Computed values

SCAN+rVV10 run on PtCo3Pd [Imm2], on the lattice of FeCo3Pd finished: total magnetic moment per atom = 1.3 μB/atom